DFT results

| Compound | Symmetry | Case | Method | Remark | Result |
|---|---|---|---|---|---|
| SnSiO4 (110) surface | #20 | film 15.3 angstroms in thickness | DFT-PBEsol | - | surface energy 0.50 J/m² |
| YPbPS | - | (110) film, about 12 Å thick (on the ordered crystal's own axes) | DFT-PBE | doubtful | work function 3.25 eV |
| 1T-hafnium diselenide | #164 | - | r²SCAN+rVV10 | - | volume 25.2 Å³ per atom |
| Ca3BN3 (110) surface | #123 | film 10.1 angstroms in thickness | SevenNet-l3i5 (machine-learned potential) | - | surface energy 0.53 J/m² |
| WNb3S7Se | P3m1 | neutral W-on-Nb antisite (site 3 of 3), 36-atom cell | GFN1-xTB (tight binding) | - | density of states within about 0.4 eV of the Fermi level 0.716 states/eV per atom |
| TaWSSe3 | #156 | neutral S interstitial, 24 atoms per supercell | rVV10 | doubtful: the average over energy may be far from the value at the Fermi level itself, and can even change the other way | density of states within about 0.4 eV of the Fermi level 0.301 states/eV per atom |
| EuB6 (europium hexaboride) | #221 | neutral Eu-site vacancy, 28 atoms per supercell | DFT-PBEsol | - | mean outward shift of the defect site's first shell of neighbours -0.010 Å; largest shift of a host atom 0.010 Å |
| MgAl | Fd-3m | (001) surface, 4.2 Å film | DFT-PBEsol | - | work function 3.67 eV |
| CsSeO4 | #141 | - | DFT (r2SCAN) | - | volume 20.1 Å³ per atom |
| TaSeS | #160 | two-dimensional structure, 1 monolayer | DFT (LDA) | doubtful | work function 5.96 eV |
| FeTeS (100) surface | #31 | film 9.0 angstroms in thickness | revTPSS | doubtful | ionization potential 4.83 eV |
| AuCuSn2 | - | (10-10)-oriented slab, around 8 angstroms thick, outermost tin swapped out for silver | PBE+D3 | - | density of states within about 0.2 eV of the Fermi level 0.361 states/eV per atom |
| Hf3Sb2S3 | P-62m | (10-10) surface, 18.8 Å film | LAK | doubtful: it includes the strain energy of another functional's geometry | surface energy 0.95 J/m² |
| Ge5C | #119 | neutral interstitial H, supercell of 30 atoms, under germanium-rich conditions | PW91 | doubtful: it includes the strain energy of another functional's geometry | defect formation energy -0.31 eV |
| Ta2N (ditantalum nitride) | #141 | (110) facet, film 4.6 angstroms in thickness | DFT-PBEsol | - | density of states within about 0.2 eV of the Fermi level 0.817 states/eV per atom |
| CuAu3Ag2Sn2 | #224 | - | optB88-vdW | doubtful: it includes the strain energy of another functional's geometry | energy of mixing from Cu2AgSn and Au2AgSn in the Fm-3m structure 22.76 meV/atom |
| CuP2 (copper diphosphide) | #14 | neutral P-site vacancy (5-fold site), 24 atoms per supercell | DFT-PBEsol | - | mean outward shift of the defect site's first shell of neighbours -0.079 Å; largest shift of a host atom 1.110 Å |
| Ge5Si9 | #1 | neutral Ge-site vacancy (site 1 of 5), supercell of 28 atoms, under germanium-rich conditions | DFT-PBEsol | doubtful: it includes the strain energy of another functional's geometry | defect formation energy 3.63 eV |
| BaPSe3 (010) surface | #14 | film 12.2 angstroms in thickness | DFT-PBEsol | doubtful: it includes the strain energy of another functional's geometry | surface energy 0.45 J/m² |
| LuRuB4 (010) surface | #55 | film 17.1 angstroms in thickness | DFT-PBE | - | mean distance to the nearest neighbour 1.956 Å; distance between the film's outermost nuclei 15.58 Å; shortest distance between two atoms 1.710 Å |
| Ge2Si | #22 | neutral Si antisite on the Ge site (next to 2 Ge and 2 Si), -1% biaxial strain in the (110) plane (cubic {100}), 30-atom supercell, Si-rich conditions | LAK | doubtful: it includes the strain energy of another functional's geometry | defect formation energy -0.02 eV |
| EuS (europium(II) sulfide) | #225 | (001) facet, film 8.6 angstroms in thickness | DFT-PBE | - | net moment 3.49 μB per atom |
| Hf2Ti2N4BrCl3 | Pm | - | PBE+D3(BJ) | doubtful | mean electron mass 0.52 electron masses |
| Au2CuIn | P4/mmm | neutral In-on-Au antisite, under +1% of biaxial strain in the (001) plane, 32-atom cell | DFT-PBE | - | mean outward shift of the defect site's first shell of neighbours 0.034 Å; largest shift of a host atom 0.156 Å |
| TaSnS4 | P2/m | - | PBE+D3(BJ) | - | density of states within about 0.2 eV of the Fermi level 0.406 states/eV per atom |
| Nb2CN | #164 | - | DFT-PBEsol | - | volume 10.7 Å³ per atom |
| Sn4Si7Ge | #8 | - | GFN1-xTB (tight binding) | - | bulk modulus 72 GPa |
| PtSe2 (platinum diselenide) | - | neutral Se antisite on the Pt site in a sheet, supercell of 36 atoms, under selenium-rich conditions | DFT-PBEsol | doubtful: it includes the strain energy of another functional's geometry | defect formation energy 0.57 eV |
| ScInGa2O6 | #146 | neutral Ga-site vacancy (site 2 of 2), 40 atoms per supercell | SCAN | - | net spin moment of the cell 3 μB; largest spin moment on one atom 0.544 μB |
| 4H-Ge | P63/mmc | (0001) surface, 19.7 Å film, hydrogen-capped | DFT-PBEsol | - | distance between the film's outermost nuclei other than H 17.16 Å; shortest distance between two atoms other than H 2.446 Å |
| LaGe2NbO8 | #119 | - | BLYP | - | volume 13.5 Å³ per atom |
| Bi2Sb2Se3Te3 | #160 | - | rVV10 | - | lattice constant a 4.307 Å; lattice constant c 59.75 Å |